dimerized Ge(100)-(2×1) with one terminal Ge-H bond per dimer atom, etch step (*Ge)2(*GeH)GeH + HCl(g) → (*Ge)(*GeH)GeHCl + *GeH (HCl breaking the Ge-Ge back bond), periodic slab with a lateral area of 1.28 nm²
functional: HSE06-D3(BJ)//r2SCAN+rVV10
remark: its k-points omit Γ, so the gap may be too wide
calculated band gap of the thin slab before the reaction step, including surface states: 1.75 eV
highest occupied level of the slab relative to the vacuum level before reaction: -5.11 eV
lowest unoccupied level of the slab relative to the vacuum level before reaction: -3.36 eV
calculated band gap of the thin slab at the transition state, including surface states: 1.68 eV
calculated HOMO–LUMO gap of the thin slab with the reaction products adsorbed, including surface states: 1.78 eV

hexagonal gallium mononitride, vacancy-oxygen pair (VGa–ON), charge 0, spin 1, about Cs symmetry, nucleus: N with 3 Ga at 1.87 to 1.88 Å, 3.44 Å from the atom with the most spin
functional: DFT-HSE06
remark: the ground state is unsure
a$_{iso}$(¹⁴N): 8.54 MHz
axial part b of the ¹⁴N hyperfine interaction (A∥ = a$_{iso}$ + 2b): 2.96 MHz
e²Qq/h (¹⁴N): -1.20 MHz
EFG asymmetry (V$_{xx}$ − V$_{yy}$)/V$_{zz}$: 0.02
site spin magnetisation (Voronoi-cell integration): 0.121 electrons
site-projected net spin of s character (PAW sphere): 0.007 electrons

chlorinated ($\bar{1}$11)-oriented slab of monoclinic HfO$_{2}$ with 9.2 × 10¹⁴ chlorine atoms per cm², reaction HfI2* + 2 Cl* → Hf vacancy + HfCl2I2(g) at a top Hf atom (originally bonded to 4 O and 3 Cl), lateral cell area of 1.31 nm²
functional: ωB97M-V//r2SCAN+rVV10
remark: not checked against measurements; includes the strain of a crowded layer; may include a rearrangement of the surface
ΔE$_{des}$ of the etch product: 1.72 eV

Si(110) slab with one H adsorbed on each Si atom of the top layer, reaction Si-H* + SnCl4 → Si-SnCl3* + HCl, lateral cell area: 1.25 nm²
functional: r2SCAN+rVV10
d$_{TS}$(H–Cl) of the bond formed in the reaction: 1.72 Å
d$_{TS}$(Sn–Si) of the bond formed in the reaction: 2.81 Å
d$_{TS}$(Si–H) of the bond cleaved in the reaction: 1.79 Å
lower bound on the magnitude of the imaginary vibrational frequency at the transition state: 922 cm-1